Calculated properties

InGaZnO4 (amorphous, low density, 5.53 g/cm³), Zn atom (bonded to 4 O; to 5 O without the defect; 3.63 Å from the defect) at an O vacancy holding one H (charge +1; as H on metal; the missing O was bonded to 2 In and 1 Ga; nearest metals In at 2.0 Å, In at 2.2 Å, Ga at 2.9 Å, Ga at 3.1 Å and Zn at 3.2 Å) by r2SCAN (remark: not checked against measurements; a learned potential made the glass; without the cell's charged background, about 0.2 eV higher per unit of positive charge; with the core hole its sign may differ) => initial-state Zn 1s binding energy relative to the average for zinc in the defect-free film 0.21 eV, defect-induced initial-state shift in the Zn 1s binding energy of the same atom 0.27 eV
the gas-phase dissociation Ga(OAc)2⁺ → Ga(OAc)⁺ + OAc by ωB97M-V//ωB97X-D3(BJ) (remark: not checked against measurements) => energy of dissociation at 0 K 4.86 eV
α-quartz silicon(IV) oxide (#154), substitutional sulfur impurity at the oxygen site by DD-RSH-CAM => ZPL (e⁻ capture at q = +1) 7.43 eV, relaxation energy for electron capture in charge state +1 1.15 eV, mean phonon energy ħω for electron capture at q = +1 92 meV, HR factor S, lower limit (e⁻ capture, charge state +1) 12.5, classical activation energy for non-radiative electron capture by a centre of charge +1 8.54 eV, vertical emission energy for radiative electron capture by the +1 state 6.28 eV
SiCl4 adsorbed on Mo(321) by rev-vdW-DF2 (remark: this method missed its lab check; some starts fell apart, so it may be short-lived) => ΔE_ads (negative for stable adsorption) -0.78 eV, energy of formation from HCl(g), SiH4(g) and H2(g) -3.94 eV
Si(100)-p(2×2) (clean, buckled dimers), C atom (in C2H6N; bonded to 3 H and N; one of 2 alike) of reacted Ta(NMe2)5 (split into C6H18N3Ta (on Si) and 2 × C2H6N (on Si)), coverage 0.85 per nm² by r2SCAN ΔSCF on r2SCAN+rVV10 geometries (remark: its lab check passed, but had no case like this; other products may be lower) => BE(C 1s) relative to E_vac of the surface prior to adsorption (single-line experimental calibration) 290.42 eV
an extra Co atom in hydrogenated amorphous silicon nitride (SiN:H) with 20% H, charge -1, mean over cells' lowest sites by r2SCAN (remark: this method missed its lab check; the glass is a bond-switching model) => distance between Co and the closest atom 1.48 Å
Ru–Ag pair (neutral atoms, isolated), lowest electronic state found, relative to the separate atoms by scalar-relativistic Hartree-Fock (remark: not checked against measurements) => energy relative to the separated atoms at R = 0.8 Å 570.2 eV, energy relative to the separated atoms at R = 0.9 Å 340.1 eV, energy relative to the separated atoms at R = 1 Å 210.7 eV, energy relative to the separated atoms at R = 1.1 Å 135.2 eV, energy relative to the separated atoms at R = 1.2 Å 89.39 eV, energy relative to the separated atoms at R = 1.3 Å 59.82 eV
Mg-doped polar orthorhombic HfO2 (Pca2₁) with Mg on 3.12% of cation sites and charge-compensating vacancies on 1.56% of O sites, stress-free, one quasi-random Hf31MgO63 cell by r2SCAN+rVV10 (remark: not checked against measurements) => mean electronic dielectric constant 4.66
β-trisilicon tetranitride, substitutional gold impurity at the silicon site, net spin 0 μB at charge -1 and 1 μB at charge -2, in a metastable form at charge -1 by DD-r2SCAN (remark: a lower electronic state was found) => (−/2−) double acceptor level above the valence band 2.53 eV, (−/2−) double acceptor level below the conduction band 4.43 eV
SiGe (F-43m) with N on 0.926% of the Si sites (2.2×10²⁰ cm⁻³), ordered alloy, periodic array of neutral dopants, at the undoped r2SCAN lattice, no spin-orbit coupling by LAK on r2SCAN geometries (remark: not checked against measurements; other states lie between the host-like edges) => calculated doped-minus-undoped band gap difference using the host-like band edges 0.030 eV
the gas-phase dissociative electron attachment e⁻ + InMe(nBu) → InMe⁻ + nBu by ωB97M-V//ωB97X-D3(BJ) (remark: not checked against measurements) => 0 K thermochemical threshold energy 0.83 eV
monoclinic hafnium(IV) oxide (#14), substitutional lanthanum impurity at the hafnium site, net spin 1 μB at charge 0 and 0 μB at charge -1 by DD-r2SCAN (remark: from an extrapolated curve; such values missed their lab check) => Franck–Condon shift dFC in charge state 0, from the geometry of charge state -1 1.22 eV, electron–phonon coupling strength (Huang–Rhys factor) in charge state 0, from the geometry of charge state -1 39
bare ruthenium(0001), TiCl4 adsorbed on a full inhibitor layer of bis(dimethylamino)dimethylsilane (bound by SiMe2(NMe2)2 → SiC6H17N2* + ½ H2; 1.9 per nm²), 1.57 nm² cell, gas at 10 Pa by transition-state theory on rev-vdW-DF2//r2SCAN+rVV10 (remark: not checked against measurements; it binds more strongly between the inhibitors; the adsorbed precursor is ionized, so this holds only at about one per cell; with estimated vibrations) => log₁₀ of the equilibrium fractional surface coverage of the undissociated molecule at 250 °C, reactions excluded -5.4
O interstitial in amorphous Ga-Zn-O (Ga:Zn = 2:1), at a site where it rests at charge 0 as a peroxide ion, with O bonded to Ga at 1.94 Å, Ga at 1.96 Å, and O bonded to Ga at 1.89 Å, Zn at 2.33 Å by DD-PBE0 (remark: a learned potential made the glass; not checked against measurements, and a related check on crystals missed; one site in one model) => (0/2−) transition level below the conduction band 2.27 eV, (0/2−) transition level above the valence band 1.97 eV
AlN(10-10), with one F on each top Al and one H on each top N, after adsorbing 4.3 HF per nm², 0.93 nm² cell by r2SCAN+rVV10 (remark: a rebuilt layer, which a real surface needn't reach) => broken back-bond count per simulation cell 4
amorphous indium gallium zinc oxide with an atomic ratio of In:Ga:Zn = 2:1:1, Ga atom (bonded to 4 O; to 5 O without the defect; 2.50 Å from the defect) at an O vacancy (charge +2; the missing O was bonded to 2 In and 2 Ga; nearest metals In at 2.2 Å, In at 2.5 Å, Ga at 2.5 Å, Ga at 2.6 Å and In at 3.0 Å) by r2SCAN (remark: not checked against measurements; a learned potential made the glass; includes a lasting rearrangement of the glass; without the cell's charged background, about 0.2 eV higher per unit of positive charge; with the core hole its sign may differ) => initial-state Ga 1s binding energy relative to the average for gallium in the defect-free film 0.07 eV, defect-induced initial-state shift in the Ga 1s binding energy of the same atom 0.16 eV